HSE06 + SOC predicts that mobile holes (h⁺) in SrCaZnSb2 (space group Cmc21, no. 36) has a Seebeck coefficient at 300 K and a carrier concentration of 1e+18 cm⁻³ of 340 uV/K, a Seebeck coefficient at 300 K and a carrier concentration of 1e+19 cm⁻³ of 157 uV/K and a Seebeck coefficient at 300 K and a carrier concentration of 1e+20 cm⁻³ of 62 uV/K.
r2SCAN and r2SCAN+rVV10 gives Cd3BeSe4 (space group P-43m) a largest linear electro-optic coefficient of 3.13 pm/V, a maximum n³r of 49.6 pm/V, a highest n³r normalized by the relative permittivity in the field direction of 5.16 pm/V and a RI of 2.512.
r²SCAN predicts that Ti8CuAg3 (space group P4/mmm, no. 123) has a temperature coefficient of resistance (TCR) at 300 K of 0.37 % per K, a 77 K resistivity of 5.8 micro-ohm cm, a lowest 8 nm nanowire resistivity among the three axes at 300 K of 45 micro-ohm cm, a current-weighted MFP at 300 K of 6.0 nm, a τ_Drude (300 K) of 14 fs and a Wiedemann–Franz estimate of κe at T = 300 K of 19 W/mK.
HSE06 gives holes in Tb(HCO2)3 (space group R3m) a Seebeck coefficient at 600 K and a carrier concentration of 1e+18 cm⁻³ of 837 uV/K, a Seebeck coefficient at 600 K and a carrier concentration of 1e+19 cm⁻³ of 638 uV/K, a Seebeck coefficient at 600 K and a carrier concentration of 1e+20 cm⁻³ of 440 uV/K and a Seebeck coefficient at 600 K and a carrier concentration of 1e+21 cm⁻³ of 240 uV/K.